Calculated properties

| Formula | Symmetry | Functional | Result |
|---|---|---|---|
| FeSnF₄ | C2/c | r2SCAN+U | shortest Fe–F bond length 1.98 Å; shortest Sn–F bond length 2.15 Å |
| ZrNb2Tc3 | P4/mmm | r²SCAN | Re εr at 633 nm wavelength 22; imaginary permittivity ε″ at 633 nm 47 |
| Mg₄AuIn | Pmmm | r²SCAN | L* (CIELAB colour) 85; CIELAB a* 0.00; CIELAB b* -5; chroma in the CIE L*a*b* colour space 5 |
| SrAg₅Ge₂ | Immm | r²SCAN | Sr 4d projected DOS at the Fermi level (states/eV per Sr atom) 0.39; Ag 4d projected DOS at the Fermi level (states/eV per Ag atom) 0.060; Ge 4s projected DOS at the Fermi level (states/eV per Ge atom) 0.038; Ge 4p projected DOS at the Fermi level (states/eV per Ge atom) 0.57 |
| KTaCl₆ | C2/c | r2SCAN+rVV10 | C44 7.1 GPa; C55 6.4 GPa; C66 7.4 GPa; C15 -0.1 GPa; C25 -0.7 GPa; C35 1.5 GPa |
| Ac2O(CN2)2 | C2/c | r2SCAN with spin–orbit coupling | valence-band spin-splitting energy 0.00 meV; k-linear spin-splitting coefficient of the valence band 0.00 eV Å; spin splitting ΔCB 0.00 meV; spin-splitting coefficient αCB 0.00 eV Å |
| Ba₂MnGaS₅ | Cmc2₁ | r2SCAN+rVV10 | V/N 24.3 A^3/atom |
| ZrV2Te6 | C2/m | r2SCAN+rVV10 | Zr local moment 0.07 μB; V local moment 1.73 μB |
| Mn | Cmcm | r²SCAN | average on-site plus induced spin moment μs per Mn 3.85 μB |
| C₂₀H₂₀N₆O₈Zn | P-1 | r2SCAN+rVV10 | hole effective mass along the a axis 2.1 mₑ |
| Tl₂PmTbS₄ | P2/m | r2SCAN+rVV10 | number of electrons in occupied 6s states per Tl atom 1.9; Tl 6s-band center vs. VBM (occupied states) -4.55 eV; number of electrons in occupied 6p states per Tl atom 0.9; number of electrons in occupied 5d states per Pm atom 1.8; number of electrons in occupied 5d states per Tb atom 1.8; number of electrons in occupied 3p states per S atom 4.7 |
| BaBi2Sb | C2/m | r2SCAN+rVV10 | unscreened Drude ħω_p 4.50 eV; smallest principal value of unscreened ħω_p 1.83 eV; position of the lowest plasmon resonance 11.49 eV; plasmonic quality factor −ε1/ε2 at 633 nm 0.18; solar absorptance of an opaque sample 43 %; daylight transmittance of a 10 nm film 24 % |
| RuMo₂Te₄ | P1 | r2SCAN+rVV10 | electron effective mass 1.80 mₑ |
| Ca₆GaSn₂ | P-62m | r²SCAN | Ca 3d projected DOS at the Fermi level (states/eV per Ca atom) 0.18; Ga 4s projected DOS at the Fermi level (states/eV per Ga atom) 0.005; Ga 4p projected DOS at the Fermi level (states/eV per Ga atom) 0.41; Sn 5s projected DOS at the Fermi level (states/eV per Sn atom) 0.004; Sn 5p projected DOS at the Fermi level (states/eV per Sn atom) 0.52 |
| NaNiPdO₄ | Imma | r2SCAN+U shifted to the HSE06 gap | refractive index for 589 nm light polarised parallel to the a-axis 2.85; refractive index along the b axis at 589 nm 2.87; RI at 589 nm (along c) 2.61 |
| NiCuAu₆ | I4/mmm | r²SCAN | E_form 0.01 eV per atom |